First-principles data

* B2 CoAl in Pm-3m: LDA density of states N(E) averaged over approximately E_F ± 0.4 eV 0.482 states/eV per atom
* orthorhombic TaNbC₂ in Pmma, neutral missing niobium atom, 32-atom supercell: PBEsol density of states N(E) averaged over approximately E_F ± 0.4 eV 0.435 states/eV per atom
* Li9Ge4 in P63/mmc: r2SCAN density of states N(E) averaged over approximately E_F ± 0.4 eV 0.197 states/eV per atom
* Fe2Ni in I4/mmm, neutral N interstitial, 27-atom cell: PBE density of states N(E) averaged over approximately E_F ± 0.4 eV 0.849 states/eV per atom, spin polarization near E_F -23.14 %, total magnetization of the cell 48.24 Bohr magnetons
* CrB-type tungsten monoboride, neutral missing tungsten atom, 28-atom supercell: PBEsol density of states N(E) averaged over approximately E_F ± 0.4 eV 0.358 states/eV per atom
* TiZrCN in R3m, B substituting for N (next to 6 Ti), 25% B: rev-vdW-DF2 density of states N(E) averaged over approximately E_F ± 0.4 eV 0.287 states/eV per atom
* trigonal TaSnSe₄ in P3̄m1: r²SCAN+rVV10 density of states N(E) averaged over approximately E_F ± 0.4 eV 0.295 states/eV per atom
* Li4RhH4 in I4/m, O substituting for H, 1 in 16: PBEsol density of states N(E) averaged over approximately E_F ± 0.4 eV 0.135 states/eV per atom
* orthorhombic Nb₃CN₂ in Amm2: PBE (remark: doubtful: the average over energy may be far from the value at the Fermi level itself, and can even change the other way) density of states N(E) averaged over approximately E_F ± 0.4 eV 0.262 states/eV per atom
* ThCr2Si2-type BaRh₂As₂, platinum-on-rhodium substitution, x_Pt = 25%: PBEsol density of states N(E) averaged over approximately E_F ± 0.4 eV 0.701 states/eV per atom
* NiAs-type nickel antimonide: revPBE density of states N(E) averaged over approximately E_F ± 0.4 eV 0.577 states/eV per atom
* trigonal SiSn in P3m1, lead-on-tin substitution (next to 4 Sn), site fraction 1/12: PBEsol density of states N(E) averaged over approximately E_F ± 0.4 eV 0.180 states/eV per atom
* hexagonal CoTa₃S₆ in P6₃22: LAK density of states N(E) averaged over approximately E_F ± 0.4 eV 0.305 states/eV per atom
* LaMn2Si2 in I4/mmm, Sb substituting for Si, under -1.5% of biaxial strain in the (001) plane, 25% Sb: PBEsol density of states N(E) averaged over approximately E_F ± 0.4 eV 0.637 states/eV per atom, spin polarization near E_F -6.82 %, total magnetization of the cell 6.984 Bohr magnetons, maximum spin magnetic moment on a single atom 1.853 Bohr magnetons
* La5Sb3 in P63/mcm, Zr substituting for La (8-fold site), 1 in 20: PBE density of states N(E) averaged over approximately E_F ± 0.4 eV 1.011 states/eV per atom
* Sc2Hf2CuAg3 in I4mm: PBE density of states N(E) averaged over approximately E_F ± 0.4 eV 1.048 states/eV per atom
* orthorhombic cobalt monoboride in Pnma: PBE density of states N(E) averaged over approximately E_F ± 0.4 eV 0.311 states/eV per atom
* orthorhombic NbMo₃S₈ in Pmm2, phosphorus-on-sulfur substitution (site 3 of 4), x_P = 6.25%: PBE+D3(BJ) (remark: doubtful) density of states N(E) averaged over approximately E_F ± 0.4 eV 0.341 states/eV per atom
* hexagonal Ti₂TaAlC₂ in P6₃mc: AM05 density of states N(E) averaged over approximately E_F ± 0.4 eV 0.323 states/eV per atom
* HfZrTi2Si3Ge in Pm: LDA density of states N(E) averaged over approximately E_F ± 0.4 eV 0.386 states/eV per atom
* TiTaCo6 in P4/mmm, neutral Ta-on-Ti antisite, 32-atom cell: MS2 density of states N(E) averaged over approximately E_F ± 0.4 eV 0.566 states/eV per atom
* Heusler TiFe₂Sn in Fm3̄m, aluminum-on-tin substitution, x_Al = 12.5%: PBEsol density of states N(E) averaged over approximately E_F ± 0.4 eV 0.420 states/eV per atom
* cubic Ir₃Al in Pm3̄m: TPSS density of states N(E) averaged over approximately E_F ± 0.4 eV 0.914 states/eV per atom
* rhombohedral WCo₂Ni₂Si₇ in R3m, gallium-on-silicon substitution (next to 1 Co, 3 Ni, 3 Si and 3 W), x_Ga = 14.3%: PBEsol density of states N(E) averaged over approximately E_F ± 0.4 eV 0.282 states/eV per atom
* tetragonal ZrCuSi₂ in P4/nmm: r2SCAN (remark: doubtful) density of states N(E) averaged over approximately E_F ± 0.4 eV 0.337 states/eV per atom
* trigonal Co₂NiSi₆ in P3̄m1, iron-on-cobalt substitution, x_Fe = 25%: PBEsol density of states N(E) averaged over approximately E_F ± 0.4 eV 0.327 states/eV per atom
* rhombohedral Zr₃NbC₄ in R3̄m, neutral missing zirconium atom (site 1 of 2), 32-atom supercell: PBEsol density of states N(E) averaged over approximately E_F ± 0.4 eV 0.286 states/eV per atom
* monoclinic tungsten diphosphide in C2/m, neutral missing phosphorus atom (8-fold site), 36-atom supercell: PBEsol density of states N(E) averaged over approximately E_F ± 0.4 eV 0.381 states/eV per atom
* hexagonal RbAu₄In₆ in P6̄m2, copper-on-gold substitution (9-fold site), x_Cu = 25%: r²SCAN+D3(BJ) density of states N(E) averaged over approximately E_F ± 0.4 eV 0.320 states/eV per atom
* orthorhombic Zr₃WRu₂Si₃ in Amm2: rSCAN density of states N(E) averaged over approximately E_F ± 0.4 eV 0.363 states/eV per atom
* eta2-AlCu in C2/m, neutral Cu vacancy (site 2 of 3), 30-atom cell: r2SCAN (remark: doubtful) density of states N(E) averaged over approximately E_F ± 0.4 eV 0.191 states/eV per atom
* trigonal Si₆CGe₅ in P3m1, neutral missing germanium atom (site 1 of 5), 36-atom supercell: optB86b-vdW density of states N(E) averaged over approximately E_F ± 0.4 eV 0.219 states/eV per atom